Simulation summary

We ran GGA-PBE on CdO₆Zn₅ [Cm] (uniaxial strain ε = +2% along [100]) and found that its conduction-band effective mass is 0.09 m₀. When cubic BHf is calculated with MACE-MPA-0 (machine-learned potential) (remark: without LO-TO splitting), the ω_max(Γ) is 234 cm⁻¹. When TiHf2ZrSi4 [Pmmm] is calculated with GGA-PBE, the electronic DOS in a window of about ±0.2 eV centered on the Fermi energy is 0.469 states/eV per atom. We ran SevenNet-l3i5 (machine-learned potential) on antiperovskite Co₃InN (uniaxial strain ε = +1% along [111]) and found that its V/N is 11 Å^3/atom. When AgLaO₆V₂ [P4/mmm] (P = 8 GPa) is calculated with WC, the electronic DOS in a window of about ±0.2 eV centered on the Fermi energy is 0.350 states/eV per atom, the spin polarization near the Fermi level is 13.96 % and the highest spin magnetic moment among all atomic sites is 0.507 μB. We ran PBE+D3(BJ) on Pt₂Se₃Te [P3̄m1] (+2% equibiaxial strain in (0001)) and found that its electronic DOS in a window of about ±0.4 eV centered on the Fermi energy is 0.318 states/eV per atom, its total energy per atom referenced to zero strain is 8.905 meV per atom and its mean in-plane normal stress in the tension-positive convention is 3.498 GPa. We ran GGA-PBEsol on ScBi2GaO6 [R-3] (-3% biaxial strain in the (0001) plane, other dimensions held) and found that its computed band gap Eg is 2.4 eV. When CoPd₃Pt₄Si₈ [Pm] (uniaxial strain ε = +2.4% along [100]) is calculated with r2SCAN meta-GGA, the longest center-to-vertex distance in the Si coordination polyhedron is 2.832 angstrom and the mean transverse strain ε_trans is -0.771 %. We ran MACE-MPA-0+D3(BJ) (machine-learned potential) on CaO₄Zn₃ [Pmm2] and found that its arithmetic mean of the Voigt and Reuss shear moduli is 26.09 GPa, its Young's modulus (Voigt–Reuss–Hill average) is 72.58 GPa, its maximum zone-centre phonon frequency ω_max of the modelled cell is 516.0 cm⁻¹, its energy relative to the ordered I4̄2m structure is 11.61 meV per atom, its νH is 0.391 and its longitudinal wave velocity of the polycrystalline aggregate is 5.570 km/s. We ran vdW-DF-C09 on BiSbTe₃ [R3m] and found that its lowest Γ-point phonon frequency excluding acoustic modes (imaginary reported as negative) is 43.64 cm⁻¹. We ran PET-OMat-S (machine-learned potential) on Au₂GeS₃ [Fdd2] and found that its V/N is 23 Å^3/atom. When IrRu₃ [Cmmm] (P = 4 GPa) is calculated with r2SCAN meta-GGA, the total magnetic moment per atom is 0.8 Bohr magnetons per atom. We ran GGA-PBE on MoN₂Ti [P6₃/mmc] ((0001) biaxial strain, ε∥ = -3%, ε⊥ = 0) and found that its electronic DOS in a window of about ±0.2 eV centered on the Fermi energy is 0.574 states/eV per atom, its total energy per atom referenced to zero strain is 42.87 meV per atom and its mean in-plane normal stress in the tension-positive convention is -24.81 GPa. When CN₂Nb₄ [I4/mmm] (-0.75% equibiaxial strain in (001)) is calculated with PET-OMAD-S (machine-learned potential), the V/N is 12 Å^3/atom. When Al₃AsSb₂ [P3m1] (-1% equibiaxial strain in (101̄0)) is calculated with revTPSS, the hole effective mass mh* harmonically averaged over directions is 0.213 m₀, the total energy per atom referenced to zero strain is 2.027 meV per atom and the mean in-plane normal stress in the tension-positive convention is -1.179 GPa. In experiments on P4O6 (P21/m), the formation enthalpy is -1640.1 kJ/mol (derived using P4O10 formation enthalpy of -2983.1 kJ/mol). When O₃P₂ [Fd3̄m] is calculated with r2SCAN+D4, the formation enthalpy is -1.7 eV/atom.